| Compound | Symmetry | Method | Enthalpy of formation [eV per atom] |
|---|---|---|---|
| ZrCuGeP | P4/nmm | r²SCAN | -0.76 |